Calculated properties

Formula	Space group	Case	Theory	Remark	Result	experiment
VO2(B)	C2/m	-	r2SCAN	-	magnetisation 0.34 T; size of the spin polarisation at Fermi level 100 %	-
Ru2Al3	P-3m1	-	r2SCAN	-	density 6.14 g/cm³; energy above competing phases 279 meV/atom; cohesive energy 5.16 eV/atom; states at Fermi level 0.27 per eV per atom	-
Mn3Al8O18	P-1	-	r2SCAN+U	the magnetic order is undecided	net magnetic moment 0.31 μB/atom	-
ScRh2Al	Fm-3m	-	r2SCAN	-	net magnetic moment 0.00 μB/atom	-
cerussite (lead carbonate)	Pnma	-	r2SCAN+rVV10	-	formation energy -1.53 eV/atom	formation enthalpy -699.2 kJ/mol (cerussite, 298.15 K)
Sr2La2Cu3O10	I4/mmm	-	r2SCAN	-	volume 12.0 Å³/atom	-
CsMnMoCl6	F-43m	-	PBE	-	net magnetic moment 0.00 μB/atom	-
MgB2O4 (magnesium metaborate)	P2_1	-	r2SCAN0	-	calculated least direct gap 9.29 eV; density 3.33 g/cm³; energy above competing phases 39 meV/atom	-
NaAg2BiF6	P2_1/c	-	HSE06	-	calculated band gap 5.13 eV	-
Rb2SrBr4	I4/mmm	-	r2SCAN+rVV10	-	formation energy -2.11 eV/atom	-
WMnFe2	F-43m	-	PBE	-	largest atomic moment 2.52 μB; magnetisation 1.18 T; size of the spin polarisation at Fermi level 18 %; lead of parallel spins over the best other order 85 meV per magnetic atom	-
SmCu2O4	C2/c	-	PBE	-	volume 11.7 Å³/atom	-
spinel AgIn5S8	-	-	r2SCAN	-	net magnetic moment 0.00 μB/atom	-
BaTa2O6 (barium metatantalate)	Fm-3m	temperature: 1200	PET-MAD corrected by r2SCAN, by classical dynamics at 300 K	-	linear thermal expansion at 300 K in dynamics under a potential corrected by DFT 6.6 10⁻⁶/K	-
La2Pt2Sn	Immm	-	r2SCAN	-	volume 24.4 Å³/atom	-
MnVN2	Cmcm	-	r2SCAN	-	largest atomic moment 3.15 μB; magnetisation 0.00 T; size of the spin polarisation at Fermi level 0.0 %; lead of parallel spins over the best other order -59.5 meV per magnetic atom	-